Calculated properties

| Formula | System | Method | Remark | q<sub>IAO</sub>(In) in the ground state [e] |
|---|---|---|---|---|
| a-Al<sub>2</sub>O<sub>3</sub>-coated a-InGaZnO<sub>4</sub> | In atom (bonded to 5 O at 2.02 to 2.32 Å; 2.5 Å into the amorphous InGaZnO4 from the interface) in a stack | HSE06 hybrid DFT | one small model of the interface | 1.25 |
| a-HfO<sub>2</sub>-coated a-In<sub>3</sub>GaZn<sub>2</sub>O<sub>8</sub> | In atom (bonded to 6 O at 2.07 to 2.38 Å; 4.7 Å into the amorphous In3GaZn2O8 from the interface) in a stack | HSE06 hybrid DFT | one small model of the interface | 1.21 |